Rb2Au6P2IBr [#156], SL with (m, n) = (1, 1); GGA-PBE; directional harmonic mean hole mass ⟨1/m_h*⟩⁻¹ 0.351 mₑ
CaCdCl4 [C2/m]; SevenNet-0+D3(BJ) (machine-learned potential); ΔE_f -1.9 eV/atom
Nb2Mo3W3 [R-3m], 1 + 1 superlattice; r²SCAN; mean atomic volume 16 Å^3/atom
Nb3CN2 [#187]; PET-OMat-S (machine-learned potential); ΔE_f -0.9 eV/atom
WS2, sheet; HSE; CBM depth below vacuum 3.7 eV
SbTaC2 [#186]; vdW-DF2 (remark: doubtful: it includes the strain energy of another functional's geometry); ΔE_f 0.5 eV/atom
EuCd2SbAs [#156], SL with (m, n) = (1, 1); GGA-PBE; N(E) within ~0.4 eV of E_F 0.567 states/eV per atom; spin polarization around the Fermi energy 76.89 %; largest local magnetic moment (spin contribution) 6.601 Bohr magnetons
TiCrNi2Sb2 [#160]; SevenNet-l3i5 (machine-learned potential); ΔE_f -0.3 eV/atom
ScGe2SbS5, freestanding sheet; LDA (remark: doubtful: it includes the strain energy of another functional's geometry); ΔE_f -0.9 eV/atom
CaCdAsH [#123], SL with (m, n) = (1, 1); GGA-PBEsol; ΔE_f -0.3 eV/atom
Mg3As2 [Pn-3m]; GGA-PBE; electron band mass 0.09 mₑ
Si2SnGe [Pmm2], 1 + 1 superlattice; GGA-PBEsol; volumetric mass density 4.296 g/cc; mean nearest-neighbour distance 2.422 angstrom; lattice parameter a 4.058 angstrom; unit-cell parameter b 6.680 angstrom; unit-cell edge length c 7.058 angstrom; mean separation ⟨d⟩ between germanium and its 4 closest neighbors 2.449 angstrom